1. hexagonal Zr6IrSb2 in No. 189, -1.2% (0001) biaxial strain: MACE-MPA-0 (machine-learned potential) volume 21.5 Å^3/atom